DFT results

Calculations on the complex formed by a N atom occupying an O lattice site and an Al monovacancy (NO–VAl) in theta-Al₂O₃ (C2/m, monoclinic) (charge -2, spin 1, on the Al site with 4 O at a mean 1.77 Å and the O site with 3 Al at a mean 1.83 Å, about Cs symmetry, nucleus: Al with 6 O at 1.81 to 2.08 Å, part of the defect, 6.33 Å from the atom with the most spin) with HSE06 hybrid DFT yield a ²⁷Al nuclear quadrupole coupling constant (NQCC) of -11.8 MHz, an EFG asymmetry parameter η of 0.53 and an atomic spin population (Voronoi partitioning) of 0.000 electrons. Calculations on Zn on Al's site next to a vacancy of N in wurtzite AlN (P63mc) (charge -1, spin 1/2, about Cs symmetry, nucleus: Al with 4 N at 1.87 to 1.90 Å, 5.9 Å from the atom with the most spin, mean of 2 alike) with PBEsol on HSE06 geometries yield a ²⁷Al nuclear quadrupole coupling constant (NQCC) of 2.48 MHz and an atomic spin population (Voronoi partitioning) of 0.008 electrons.